CsRbI$_{8}$ [Pc], +2% biaxial strain parallel to (001) | PET-MAD-S 1.6 (machine-learned potential) | atomic volume: 48 Å³/atom